Computed values

## Sr2IrPtSi2 (P-4m2), +3.6% shear strain between [100] and [001]
DFT-HSE06 results
theoretical VBM–CBM gap: 0.00 eV

## URh₂Si₂ (I4/mmm), +2.4% biaxial strain parallel to (110)
DFT-HSE06 results
electronic density of states near the Fermi level (within about 0.4 eV): 0.298 states/eV per atom
highest spin moment of any atom: 2.206 Bohr magnetons
measured: unstrained URh2Si2 (ThCr2Si2 type, I4/mmm): ordered moment 2 μB (for U)

## Rb₂Si₃Te₅ (C2/m)
PET-MAD-S 1.6 (machine-learned potential) results
G_VRH: 7.66 GPa
E_Hill: 20.39 GPa
ν_VRH: 0.331
speed of sound (longitudinal, polycrystalline): 2.663 km/s
transverse sound velocity v_t of the polycrystalline aggregate: 1.340 km/s
Debye temperature from elastic wave velocities: 137.1 K

## Ba₄Rh₂AgAuN₂ (I4/mmm)
DFT-r2SCAN results
electronic density of states near the Fermi level (within about 0.4 eV): 0.398 states/eV per atom

## VCo₆Ge₆ (P6/mmm)
PET-OMat-S (machine-learned potential) results
remark: without LO-TO splitting
highest Γ-point phonon frequency: 372 cm^-1

## Y4IrNi3 (I4/mmm)
DFT-r2SCAN results
electronic density of states near the Fermi level (within about 0.4 eV): 0.599 states/eV per atom

## Bi₄SiSe₈ (F4̄3m)
DFT-r2SCAN results
density: 6.203 g/cm3
nearest-neighbor distance averaged over all atoms: 2.611 Å
lattice constant a: 11.70 Å
average nearest-neighbor distance at the 9-coordinate Bi site: 3.293 Å

## Al₅BNP₃As₂ (Pm), +1% biaxial strain parallel to (100)
DFT-r2SCAN results
average volume per atom: 17.9 Å3/atom

## Sb2AsS2 (C2/m), +2.25% biaxial strain in the (001) plane, other dimensions held
DFT (LDA) results
remark: doubtful: the gap is so narrow that the bands may be crossed or inverted
theoretical smallest direct gap: 0.246 eV

## B₃AlP₄ (Amm2)
DFT-r2SCAN results
density: 2.746 g/cm3
nearest-neighbor distance averaged over all atoms: 2.026 Å
lattice constant a: 3.355 Å
unit-cell edge length b: 6.812 Å
c-axis length: 9.702 Å
average nearest-neighbor distance at the 4-coordinate P site: 2.084 Å

## SrCrFeP₂ (I4̄m2)
DFT-PBEsol results
transverse sound velocity v_t of the polycrystalline aggregate: 2.992 km/s
Debye temperature from elastic wave velocities: 389.1 K

## CdLaPd₂ (R3̄m)
DFT-r2SCAN results
reflectivity at 589 nm: 51.74 %
index of refraction at 589 nm: 2.028
k (589 nm): 2.764
index of refraction at 193 nm: 1.121
k (193 nm): 1.955

## C₅H₁₀N₂NiO₈ (P1̄), under 2 GPa pressure
r2SCAN+rVV10 results
lowest ω_opt(Γ) (< 0 if imaginary): 43.03 cm^-1

## Rb2CaCl2I2 (I4/mmm)
DFT-PBEsol results
bulk elastic modulus: 17 GPa

## CaNiO₃ (P6₃mc)
DFT-HSE06 results
conduction-band effective mass: 2.19 m_0

## Pb₄CdS₃Se₂ (R3m)
DFT-r2SCAN results
lattice constant a: 4.209 Å
c-axis length: 51.59 Å
density: 7.522 g/cm3
nearest-neighbor distance averaged over all atoms: 2.942 Å